DFT results

splitting of surface-bound SiCl2F2 into surface-bound SiCl2F and one fluorine adatom on the nickel/silicon-terminated (010) face of NiSi (b the shortest axis, c the longest) by harmonic transition-state theory on RPBE//rev-vdW-DF2 (remark: the path may rise further; only an estimate, as no saddle converged) -> 300 °C reverse rate constant per site at unit coverages, log10(k/s⁻¹) -1.5, log10 of the reactive sticking coefficient at 300 °C -15.4
reaction Rh(EtCp)* → Rh(cyclo[C(CHCH3)CHCHCHCH])* + H* on Rh(100) by harmonic transition-state theory on optB88-vdW//rev-vdW-DF2 (remark: the same calculation in rev-vdW-DF2 missed its lab check on barriers; an adsorbate's ring lies on the surface, and has nearly left its metal) -> 300 °C reverse rate constant per site at unit coverages, log10(k/s⁻¹) 1.6